DFT results

HSE06, as a correction to r2SCAN+rVV10 gives the (110) surface of LiMg2GaS4 [I-42m] a HSE06-calculated ionization energy (IE) of 7.17 eV and an EA (HSE06) of 2.75 eV.
HSE06, as a correction to r2SCAN+rVV10 predicts that Tl2PbBe2F8 (0001) [R-3m] (remark: the crystal distorts in a learned potential) has a HSE06-calculated ionization energy (IE) of 6.88 eV and an EA (HSE06) of 1.22 eV.
HSE06, as a correction to r2SCAN+rVV10 gives Ag2HgSiTeS3 (221) [Cm] (remark: a learned potential puts a cut that couldn't be used 0.09 J/m² lower) a HSE06-calculated ionization energy (IE) of 5.90 eV and an electron affinity χ of the lowest-energy surface calculated with HSE06 of 4.69 eV.
HSE06, as a correction to r2SCAN+rVV10 predicts that the (110) surface of InGa2AlO6 [C2/c] (remark: about 0.6 eV more on a face of like energy) has a HSE06-calculated ionization energy (IE) of 7.89 eV and an electron affinity χ of the lowest-energy surface calculated with HSE06 of 4.00 eV.
HSE06, as a correction to r2SCAN predicts that PbMgO3 (11-20) [R-3] (against: InP) has a HSE06-calculated ionization energy (IE) of 8.42 eV and an EA (HSE06) of 6.02 eV.
HSE06, as a correction to r2SCAN+rVV10 predicts that the (01-12) surface of ZnMnO3 [R-3] (against: CdTe) has a HSE06-calculated ionization energy (IE) of 7.47 eV and an EA (HSE06) of 4.09 eV.
HSE06, as a correction to r2SCAN+rVV10 gives PbTi2O6 (311) [Pbcn] (against: TiO2) (remark: about 0.6 eV less on a face of like energy) a HSE06-calculated ionization energy (IE) of 8.55 eV and an EA (HSE06) of 5.20 eV.
HSE06, as a correction to r2SCAN+rVV10 gives HgP (001) [C2/m] a HSE06-calculated ionization energy (IE) of 4.84 eV and an EA (HSE06) of 4.35 eV.
HSE06, as a correction to r2SCAN+rVV10 gives CdAlSbTe (010) [Pmn21] a HSE06-calculated ionization energy (IE) of 5.15 eV and an electron affinity χ of the lowest-energy surface calculated with HSE06 of 3.09 eV.
HSE06, as a correction to r2SCAN+rVV10 predicts that the (111) surface of SiSe2 [Fdd2] (remark: from the mean of two faces 0.5 eV apart) has a HSE06-calculated ionization energy (IE) of 6.39 eV and an EA (HSE06) of 3.26 eV.
HSE06, as a correction to r2SCAN+rVV10 predicts that CdC2S2O6F6 (0001) [R-3] has a HSE06-calculated ionization energy (IE) of 8.89 eV and an electron affinity χ of the lowest-energy surface calculated with HSE06 of 1.72 eV.
HSE06, as a correction to r2SCAN+rVV10 predicts that Li2In2SiS6 (010) [Cc] has a HSE06-calculated ionization energy (IE) of 7.35 eV and an EA (HSE06) of 4.11 eV.
HSE06, as a correction to r2SCAN gives Lu2MoO6 (42-1) [C2/c] (atoms: as cut, against: SiC) a HSE06-calculated ionization energy (IE) of 7.21 eV and an EA (HSE06) of 3.77 eV.
HSE06, as a correction to r2SCAN+rVV10 gives tetradymite-type Sb2Te2Se (0001) a HSE06-calculated ionization energy (IE) of 4.49 eV and an EA (HSE06) of 4.19 eV.
HSE06, as a correction to r2SCAN+rVV10 gives the (10-11) surface of Cs3Hg2MnCl9 [R-3m] (remark: edges about 0.5 eV deeper on a face of like energy) a HSE06-calculated ionization energy (IE) of 6.34 eV and an electron affinity χ of the lowest-energy surface calculated with HSE06 of 4.14 eV.
HSE06, as a correction to r2SCAN+rVV10 gives 8H-zinc(II) sulfide (11-20) a HSE06-calculated ionization energy (IE) of 6.77 eV and an electron affinity χ of the lowest-energy surface calculated with HSE06 of 3.33 eV. In experiments on ZnS (cubic, F-43m), the electron affinity is 3.9 eV (298 K). In experiments on ZnS (phase not stated), the ionisation energy is 7.5 eV (photothreshold).
HSE06, as a correction to r2SCAN+rVV10 gives ordered Ga0.5Al0.5N (10-10) [P3m1] a HSE06-calculated ionization energy (IE) of 6.53 eV and an electron affinity χ of the lowest-energy surface calculated with HSE06 of 2.10 eV.
HSE06, as a correction to r2SCAN+rVV10 gives the (112) surface of NaLaW2O8 [I-4] a HSE06-calculated ionization energy (IE) of 8.68 eV and an EA (HSE06) of 2.88 eV.
HSE06, as a correction to r2SCAN+rVV10 predicts that AgZnGaS3 (110) [I-42d] has a HSE06-calculated ionization energy (IE) of 6.51 eV and an electron affinity χ of the lowest-energy surface calculated with HSE06 of 4.03 eV.
HSE06, as a correction to r2SCAN+rVV10 gives the (100) surface of Hg2CdSe2S [Cmc21] a HSE06-calculated ionization energy (IE) of 5.95 eV and an electron affinity χ of the lowest-energy surface calculated with HSE06 of 5.28 eV.
HSE06, as a correction to r2SCAN+rVV10 gives palladium phosphide sulfide (100) [Pbcn] a HSE06-calculated ionization energy (IE) of 6.05 eV and an EA (HSE06) of 4.29 eV.
HSE06, as a correction to r2SCAN+rVV10 predicts that BWO (20-1) [C2/m] has a HSE06-calculated ionization energy (IE) of 7.37 eV and an EA (HSE06) of 4.14 eV.
HSE06, as a correction to r2SCAN+rVV10 gives the (101) surface of SmGaTe2 [P21/m] (remark: about 0.4 eV less on a face of like energy; 4f levels left out) a HSE06-calculated ionization energy (IE) of 4.76 eV and an electron affinity χ of the lowest-energy surface calculated with HSE06 of 3.61 eV.
HSE06, as a correction to r2SCAN+rVV10 gives the (22-1) surface of Cu2ZnSiSe2S2 [C2] (remark: from the mean of two faces 0.9 eV apart) a HSE06-calculated ionization energy (IE) of 6.68 eV and an EA (HSE06) of 4.22 eV.
HSE06, as a correction to r2SCAN+U+rVV10 gives BaY2NiO5 (013) [Immm] (remark: from the mean of two faces 0.6 eV apart; about 1.0 eV more on a face of like energy) a HSE06-calculated ionization energy (IE) of 5.09 eV and an electron affinity χ of the lowest-energy surface calculated with HSE06 of 1.48 eV.
HSE06, as a correction to r2SCAN+rVV10 gives Cu3NbTe2S2 (110) [Cmm2] a HSE06-calculated ionization energy (IE) of 4.74 eV and an electron affinity χ of the lowest-energy surface calculated with HSE06 of 3.11 eV.
HSE06, as a correction to r2SCAN+rVV10 gives LiCuSe2 (010) [P21/c] (remark: about 0.8 eV more on a face of like energy) a HSE06-calculated ionization energy (IE) of 4.78 eV and an electron affinity χ of the lowest-energy surface calculated with HSE06 of 3.63 eV.
HSE06, as a correction to r2SCAN+rVV10 predicts that LN-type zinc metastannate (11-20) has a HSE06-calculated ionization energy (IE) of 8.66 eV and an electron affinity χ of the lowest-energy surface calculated with HSE06 of 5.45 eV.
HSE06, as a correction to r2SCAN+U+rVV10 gives the (010) surface plane of Ni-diopside (CaNiSi2O6) (remark: about 0.9 eV more on a face of like energy) a HSE06-calculated ionization energy (IE) of 7.81 eV and an electron affinity χ of the lowest-energy surface calculated with HSE06 of 1.79 eV.
HSE06, as a correction to r2SCAN+rVV10 gives ZrSnO4 (100) [Cmmm] a HSE06-calculated ionization energy (IE) of 8.55 eV and an electron affinity χ of the lowest-energy surface calculated with HSE06 of 4.62 eV.
HSE06, as a correction to r2SCAN+rVV10 predicts that BiTa2O6F (110) [Imma] (remark: the crystal distorts in a learned potential) has a HSE06-calculated ionization energy (IE) of 8.09 eV and an EA (HSE06) of 4.29 eV.
HSE06, as a correction to r2SCAN+rVV10 predicts that the (110) surface of Zn4B6O12Se [I-43m] (remark: a learned potential puts a cut that couldn't be used 0.18 J/m² lower) has a HSE06-calculated ionization energy (IE) of 8.49 eV and an electron affinity χ of the lowest-energy surface calculated with HSE06 of 2.24 eV.